Calculated properties

monoclinic Ti5SnTe3 (Cm) by PBEsol -> E_form -0.58 eV per atom
Si2O3F2 (P321) by r2SCAN -> density ρ 2.20 g/cm³, energy relative to competing phases 2 meV atom⁻¹, cohesive energy 5.96 eV per atom
trigonal phosphorus(V) nitride (P-3) by r2SCAN+rVV10 -> calculated VBM–CBM gap 3.33 eV; vs measured: P3N5 (amorphous): optical gap 5.1 eV (film, approximate value)
Ca2YCuOs4O14 (C2) by r2SCAN+U (remark: the magnetic order is undecided) -> largest atomic magnetic moment 1.09 Bohr magnetons, saturation magnetisation μ_0M_s 0.00 T, unsigned degree of spin polarisation at E_F 0.00 %
cubic K2Sn2Se3(201) slab (P2_13) by r2SCAN+rVV10 -> γ_surf 0.35 J/m²
orthorhombic K2Ba3Nb2Re2O13 (Cmcm) by r2SCAN -> E_form -2.60 eV per atom
Ti2Ni9Si (R-3m), (01-12) surface, no spin by r2SCAN -> γ_surf 2.35 J/m²
triclinic PNTe (P-1) by r2SCAN+rVV10 -> density ρ 4.64 g/cm³, energy relative to competing phases 138 meV atom⁻¹, cohesive energy 3.73 eV per atom, density of states at the Fermi level 0.17 per eV per atom